Computed values

With AMSET without the carriers' screening of phonons (r2SCAN's bands fitted to HSE06's, with spin-orbit coupling), we obtain for pyrite-type MgSe2 a Fröhlich scattering fraction for electrons in the impurity-free crystal at 900 K of 94 %, an AMSET n-type PF_best/PF_worst at 900 K and the optimal doping for the best axis of 1.0, a maximum n-type power factor along the best axis at 900 K (AMSET) of 15.6 μW/(cm K²), an electrical conductivity at an electron concentration of 10¹⁹ cm⁻³ and 900 K (AMSET) of 8 S/cm and an AMSET carrier mobility at an n-type doping level of 10¹⁹ cm⁻³ and T = 900 K of 5 cm²/Vs.
With AMSET without the carriers' screening of phonons (r2SCAN's bands fitted to HSE06's, with spin-orbit coupling), we obtain for rhombohedral ordered ZnTe0.5S0.5 in R3m a Fröhlich scattering fraction for electrons in the impurity-free crystal at 900 K of 95 %, an AMSET n-type PF_best/PF_worst at 900 K and the optimal doping for the best axis of 1.2, a maximum n-type power factor along the best axis at 900 K (AMSET) of 5.8 μW/(cm K²), an electrical conductivity at an electron concentration of 10¹⁹ cm⁻³ and 900 K (AMSET) of 78 S/cm and an AMSET carrier mobility at an n-type doping level of 10¹⁹ cm⁻³ and T = 900 K of 48 cm²/Vs.